1. LiWS2 (No. 216): r2SCAN shear modulus 65.6 GPa, Young's modulus 162 GPa
2. BeF2 (No. 122): r2SCAN shear modulus 16.1 GPa, Young's modulus 34 GPa
3. CsGdPt6B2 (P6/mmm): r2SCAN shear modulus 27 GPa, Young's modulus 69 GPa
4. Ta2BC (Cmcm): r2SCAN shear modulus 179.1 GPa, Young's modulus 448 GPa